First-principles data

With r2SCAN meta-GGA, we obtain for Ca3Am2Sb3O14 (C2/m) a N(EF) including spin-orbit coupling of 0.20 per eV per atom.
With r2SCAN meta-GGA, we obtain for Ti2TaW (Imma) a N(EF) including spin-orbit coupling of 1.29 per eV per atom and an atomisation energy per atom including spin-orbit effects of 6.05 eV per atom.